Calculated properties

At the r2SCAN level, Mg₂ZnTeO₆ (No. 146) shows an elastic stiffness constant C11 of 271 GPa, an elastic stiffness constant C12 of 117 GPa, an elastic stiffness constant C13 of 78.2 GPa, an elastic stiffness constant C33 of 243 GPa, an elastic stiffness constant C44 of 50.3 GPa and an elastic stiffness constant C14 of 23.1 GPa.
According to r²SCAN+U, CuFe₂O₂(PO₄)₂ (No. 14) (remark: has imaginary modes; without LO-TO splitting) has a top zone-centre optical mode of 1074 cm^-1.